[EV93] (1 1 0) Cs3BAs2 surface in C2/c, 13.5-Å-thick slab: electron affinity = 1.45 eV
[DD-r2SCANH] catangasite (Ca3Ga3Si2TaO14), S(O) defect (next to 1 Ga and 1 Ta), 1 out of 28: theoretical widest band gap in the vicinity of the Fermi level = 6.165 eV, theoretical energy of the lowest unoccupied state relative to the highest occupied state = 6.165 eV
[DFT (PBEsol)] (1 1 0) RbUAuSe3 surface in Cmcm, 4.0-Å-thick slab: surface energy γ = 0.61 J m⁻²
[r2SCAN meta-GGA] (1 0 0) Sr2HgAsSb surface in Cmc21, 9.2-Å-thick slab: surface energy γ = 0.63 J m⁻²
[HSE06 hybrid DFT] (1 0 0) RbKMgH4 surface in I4mm, 8.1-Å-thick slab: surface energy γ = 0.32 J m⁻²
[HSE06 hybrid DFT] HfTiCu3 in P4/nmm, (100) surface, 4.8 Å film: theoretical bandgap = 0.00 eV
[PET-OMat-S (machine-learned potential)] Hf3Ti7Ga3Sb3 in P-62m, Ti(Sb)^{×} defect, relative to the pure elements, supercell of 32 atoms: formation energy E_f = 1.80 eV
[DFT (PBEsol)] K2ZnSi2O6 in C2221, F(O) defect (site 1 of 4), 1 out of 24: theoretical widest band gap in the vicinity of the Fermi level = 3.680 eV, theoretical energy of the lowest unoccupied state relative to the highest occupied state = 0.000 eV